Computed values

Q: What does r²SCAN on r²SCAN+rVV10 geometries give for an O atom (bonded to Ga and As of the surface; accepting an H bond from O) of reacted H2O2 (split into H2O (on Ga) and O (on As and Ga)) on clean (110)-oriented GaAs surface (coverage 0.74 per nm²) (remark: other products may be lower)?
A: The Bader atomic charge q(O) in the electronic ground state is -1.20 e, the Bader charge of O with the core hole (hole charge included) is -0.76 e and the increase in the adsorbate's Bader electron population with the core hole (an overestimate of the charge transfer) is 0.53.

Q: What does HSE06 ΔSCF on r²SCAN geometries give for an Ir dopant on a Ga site in GaN (charge +2, atom: Ir with 4 N at 1.93 to 1.98 Å, part of the defect) (remark: such values missed their lab check, which had only other elements; the frozen core may make Ir's shifts too large)?
A: The Ir 4f core-level shift with respect to the iridium interstitial in the +1 charge state is 3.26 eV.

Task: estimate the optB88-vdW//rev-vdW-DF2 result for NbBr5* → NbBr4* + Br* on I-precovered, Si-terminated NbSi2(10-12) (5.2 I/nm²) (1.53 nm² cell) (remark: the same calculation in rev-vdW-DF2 missed its lab check on clean surfaces' barriers; the saddle has no imaginary mode on a rigid slab; the surface itself rearranges; the layer rearranges into a higher form than its reference, and a lower one may exist; it binds differently on the clean surface).
Answer: transition-state destabilisation relative to the clean surface, both energies referenced to the gas (positive = less stable) 3.12 eV

Q: What does DD-PBE0 on HSE06 geometries give for a F interstitial defect paired with a Ti dopant on a Si site in 4H-SiC [P6_3mc] (4H polytype, charge 0, spin 1/2, on the quasi-cubic site of Si, about Cs symmetry, nucleus: Si with 4 C at 1.81 to 1.96 Å and 1 Ti at 2.58 Å, 2.58 Å from the atom with the most spin) (remark: this charge is never the stable one)?
A: The site spin magnetisation (Voronoi-cell integration) is 0.040 electrons.

Task: estimate the HSE06 on r²SCAN geometries result for an H atom (neighbours Ga at 1.63 Å (which has 3 O), In at 2.25 Å (5 O); nearest O at 2.64 and 2.67 Å) at an O vacancy with one H 4.1 Å away (charge +1; as H on metal; the missing O was bonded to 2 Ga and 1 Zn; the metals nearest to the vacant site are Zn at 2.0 Å, Ga at 2.5 Å, Ga at 3.3 Å, In at 3.6 Å and In at 3.7 Å) in low-density amorphous structure of InGaZnO4 at 4.75 grams per cubic centimetre (remark: such values missed their lab check, which had only other elements; a learned potential made the glass; includes a lasting rearrangement of the glass).
Answer: ²H QCC (C_Q) 0.054 MHz and quadrupole asymmetry parameter η 0.36

Task: estimate the rev-vdW-DF2 result for Al–F bond cleavage in adsorbed Al(CH3CH(CH2)CH3)F to give adsorbed Al(CH3CH(CH2)CH3) and F on Al/Ru-terminated RuAl(110) (remark: this method missed its lab check; the top lies below the separated reactants or products).
Answer: barrier height from the adsorbed reactant to the transition state 0.52 eV

Q: What does r²SCAN on r²SCAN+rVV10 geometries give for a surface Co atom (bonded to 9 Co, and to Cl of the adsorbate; 0.1 Å above the adsorbate-free surface's top heavy atom; one of 5 alike) beside the adsorbed product of the step TiCl4 → TiCl3* + Cl* on clean Co(0001) surface (coverage 1.19 per nm²) (remark: the product may have lower forms)?
A: The Bader atomic charge q(Co) in the electronic ground state is 0.12 e, the Bader charge of Co with the core hole (hole charge included) is 0.01 e, the ground-state local spin moment of Co is 1.88 Bohr magnetons and the local spin moment of Co in the presence of the core hole is 0.54 Bohr magnetons.

Task: estimate the PBE0-D3(BJ)//ωB97X-D3(BJ) result for the gas-phase adduct of ScBr3 with SiHCl3 preceding the silylation step that forms Sc(SiCl3)Br2 and HBr (singlet) (remark: not checked against measurements).
Answer: H − H(separated reactants) at 298 K -60.9 kJ/mol

Task: estimate the harmonic transition-state theory on optB88-vdW//rev-vdW-DF2 result for CH2CH(CH2)O* + O* -> CH2CH(CH)O* + OH* on Rh (100) (remark: the same calculation in rev-vdW-DF2 missed its lab check on barriers).
Answer: log10 of the forward rate constant in s⁻¹ at 200 °C, per site at unit coverages 1.8, log10 of the forward rate constant in s⁻¹ at 300 °C, per site at unit coverages 3.7, log10 of the forward rate constant in s⁻¹ at 400 °C, per site at unit coverages 5.0 and 300 °C reverse rate constant per site at unit coverages, log10(k/s⁻¹) 5.0

Q: What does ωB97X-D3(BJ) give for the product complex of the gas-phase protolysis Ru(acac)2(CO)2 + HCl → Ru(acac)Cl(CO)2 + Hacac (singlet; Hacac: acetylacetone (enol), acac: acetylacetonate)?
A: The r(H–O) for the bond made in the reaction is 1.00 Å and the hydrogen-oxygen bond order from Mayer analysis for the bond that the reaction forms is 0.90.

Q: What does LAK on r²SCAN geometries give for a Zn atom (bonded to 5 O; 3.92 Å from the defect) at interstitial H (charge -1; as H on metal; nearest metals Zn at 1.6 Å, In at 1.9 Å, Zn at 2.1 Å, Zn at 2.6 Å and Zn at 3.2 Å) in amorphous In-Zn oxide (In:Zn = 1:2) (remark: such values missed their lab check; a learned potential made the glass; usually not the lowest form at this charge)?
A: The QCC C_Q for Zn-67 is -12.0 MHz.

Task: estimate the HSE06 hybrid DFT result for N_O near the SiO2/Al0.25Ga0.75N polar-face interfaces (2.1 Å into the amorphous SiO2 from interface 2, the N face, (000-1), of Al0.25Ga0.75N against SiO2, at a site bonded to 1 Ga + 1 Si) (remark: one site in one model).
Answer: total spin magnetisation in charge state -1 0.00 Bohr magnetons, distance from the N atom to its nearest bonded neighbor, Si, in the -1 charge state 1.671 Å and partial charge of the nitrogen atom from intrinsic atomic orbitals, charge state -1 -1.07 e

Task: estimate the DD-PBE0 on HSE06 geometries result for an Y dopant on an Al site paired with a Ti dopant on an Al site in AlN (charge -1, spin 1, about Cs symmetry, nucleus: Al with 4 N at 1.81 to 1.92 Å, 3.32 Å from the atom with the most spin, mean of 2 alike) (remark: the isotropic part lacks core polarization).
Answer: ²⁷Al isotropic hyperfine coupling constant 8.97 MHz and ²⁷Al dipolar hyperfine coupling b (A∥ = a_iso + 2b) 0.64 MHz

Task: estimate the G0W0@ωB97X-D3(BJ)//ωB97X-D3(BJ) result for gaseous ZnCl(OEt) (name: chloro(ethoxo)zinc) (remark: not checked against measurements).
Answer: binding energy of the occupied level numbered 8 from the HOMO, degenerate sets counted once 16.3 eV, binding energy of the occupied level numbered 9 from the HOMO, degenerate sets counted once 18.2 eV, binding energy of the occupied level numbered 10 from the HOMO, degenerate sets counted once 18.2 eV, binding energy of the occupied level numbered 11 from the HOMO, degenerate sets counted once 20.7 eV, binding energy of the occupied level numbered 12 from the HOMO, degenerate sets counted once 24.3 eV and binding energy of the occupied level numbered 13 from the HOMO, degenerate sets counted once 24.7 eV

Task: estimate the r²SCAN+rVV10 on rescaled rev-vdW-DF2 geometries result for one Rh atom filling a single Si vacancy 3.0 Å beneath the Co/Si-terminated (100) facet of CoSi (remark: the same calculation in rev-vdW-DF2 missed its lab check on pure metals; the slab may have a lower magnetic state; the clean slab may be magnetic).
Answer: substitution energy of Rh for Si relative to bulk Rh and bulk Si 2.36 eV

Q: What does r²SCAN molecular dynamics give for the recoil ejection of F from the surface of hydroxylated monoclinic HfO2(001), with 7.6 bridging OH per nm², then modified (added HF: 0.9 per nm²) (kick along the outward normal to the F atom, which has 1 F-Hf bond to the surface and lies 0.08 Å below the highest atom, 1.06 nm² cell at 0 K, one trajectory after a recoil of 8.409 eV) (remark: the fragment may still share charge with the slab where its flight was stopped)?
A: The normal kinetic energy of the F atom at 5.95 fs is 7.43 eV, the normal kinetic energy of the F atom at 12.42 fs is 6.12 eV, the normal kinetic energy of the F atom at 18.31 fs is 5.22 eV, the normal kinetic energy of the F atom at 25.99 fs is 4.39 eV, the normal kinetic energy of the F atom at 34.31 fs is 3.79 eV and the normal kinetic energy of the F atom at 41.67 fs is 3.40 eV.

Q: What does r2SCAN meta-GGA give for an extra Zn atom in amorphous Si2N2O (charge +2, mean over cells' lowest sites) (remark: a learned potential made the glass; the guest binds to a flaw of the glass in some cells)?
A: The QB(Zn) is 1.25 e and the total magnetic moment is 0.0 Bohr magnetons.

Q: What does r²SCAN with semicore states give for an O atom (bonded to 1 In and 3 Zn at 1.90 to 2.19 Å) in amorphous In-Ga-Zn oxide (In:Ga:Zn = 5:1:3) (defect-free, quenched sample 6) (remark: such values missed their lab check; a learned potential made the glass)?
A: The ¹⁷O quadrupole coupling constant (C_Q) is 0.78 MHz.

Q: What does r2SCAN meta-GGA give for an O atom (bonded to 2 In and 2 Zn; 2.84 Å from the defect) at interstitial H (charge -1; as H on metal; nearest metals In at 1.9 Å, In at 2.2 Å, Ga at 2.8 Å, Zn at 2.9 Å and In at 2.9 Å) in amorphous indium gallium zinc oxide with an atomic ratio of In:Ga:Zn = 3:1:1 (remark: not checked against measurements; a learned potential made the glass; usually not the lowest form at this charge; without the cell's charged background, about 0.2 eV higher per unit of positive charge; with the core hole its sign may differ)?
A: The initial-state O 1s core-level binding energy shift relative to the O average in the defect-free film is -0.30 eV and the initial-state ΔBE(O 1s) vs. the same atom without the defect is -0.41 eV.

Task: estimate the DFT-LDA result for ZrSSe stacked AbC AcB on a ZrS2 layer, its Se side down and S side up (Se-Zr-S) (sites lettered from the bottom, anions in capitals, strained to a common lattice) (remark: not checked against measurements).
Answer: vertical distance between the nearest atomic planes of adjacent layers 2.891 Å, potential step ΔV (upper minus lower vacuum) 140.2 mV, interlayer shear mode of rigid layers 16.3 cm^-1 and rigid-layer LBM frequency 40.9 cm^-1

Task: estimate the optB88-vdW//rev-vdW-DF2 result for the reaction Hf(cyclo[CCHCHCHCH])(NH)Cl* → Hf(NH)Cl* + cyclo[CCHCHCHCH]* on Hf/N-terminated HfN(100) (remark: this method puts whole depositions too far uphill).
Answer: reaction energy with each species adsorbed separately 1.05 eV

Task: estimate the r2SCAN meta-GGA result for C on O's site with added H near the interface of amorphous Al2O3 on amorphous InGaZn4O7 (0.3 Å into the amorphous Al2O3 from interface 1) (remark: one site in one model; one charge is only metastable; the passivant doesn't stay bonded at the defect; includes a wider rearrangement of the stack; the same calculation in HSE06 missed its lab check).
Answer: thermodynamic transition level ε(+5/+4) relative to the valence band maximum of amorphous InGaZn4O7 1.42 eV

Q: What does rev-vdW-DF2//r²SCAN+rVV10 give for the reaction Zr(SCH3)3* + CH3SH(g) → Zr(SCH3)4* + H* (on O) at a top Zr atom (originally bonded to 6 O) on clean (-111)-oriented slab of monoclinic ZrO2 (1.33 nm² cell) (remark: not checked against measurements; a state may be metastable)?
A: The reaction energy for uptake of the ligand is -0.85 eV.

Task: estimate the LC-ωPBE-D3(BJ)/SMD//B3LYP-D4 result for the aqueous cleavage of the Si-O bond of Si(OH)2F-OSiH3 (a cluster model of SiO2) by water (4 further explicit waters, in pure water, associative path) (remark: this method missed its lab check).
Answer: Gibbs energy change ΔG for forming the prereaction complex from the separated reactants at 25 °C 10.1 kJ/mol, Gibbs free energy of the first transition state (Si-O bond formation) relative to the separated reactants at 25 °C 44.6 kJ/mol, G(first intermediate, adduct) − G(separated reactants) at 25 °C 31.3 kJ/mol, ΔG of the second intermediate vs. separated reactants (adduct, 25 °C) 48.5 kJ/mol, ΔG(TS3, H transfer) vs. separated reactants at 25 °C 56.1 kJ/mol and Gibbs energy ΔG at 25 °C of the third intermediate (an adduct) referenced to infinitely separated reactants 50.8 kJ/mol